Calculated properties

## B-niobia, Fe_Nb
hybrid DFT (HSE06) results
remark: this charge state isn't settled
distance from the Fe atom to its nearest neighbour, O (charge -3): 1.98 Å
displacement of the Fe atom from the lattice site (charge -3): 0.10 Å

## bixbyite Dy₂O₃, Fe replacing Dy, lattice site of multiplicity 8 and Wyckoff letter a, bonded to 6 O, bond lengths averaging 2.28 Å
hybrid DFT (HSE06) results
distance from the Fe atom to its nearest neighbour, O (charge 0): 2.11 Å
displacement of the Fe atom from the lattice site (charge 0): 0.00 Å
distance from the Fe atom to its nearest neighbour, O (charge -1): 2.23 Å
displacement of the Fe atom from the lattice site (charge -1): 0.02 Å

## zinc orthostannate (space group P4122), Fe_Sn
DFT (r2SCAN) results
remark: this charge state isn't settled
distance from the Fe atom to its nearest neighbour, O (charge +1): 1.83 Å
displacement of the Fe atom from the lattice site (charge +1): 0.02 Å
distance from the Fe atom to its nearest neighbour, O (charge 0): 1.85 Å
displacement of the Fe atom from the lattice site (charge 0): 0.01 Å
distance from the Fe atom to its nearest neighbour, O (charge -1): 1.95 Å
displacement of the Fe atom from the lattice site (charge -1): 0.07 Å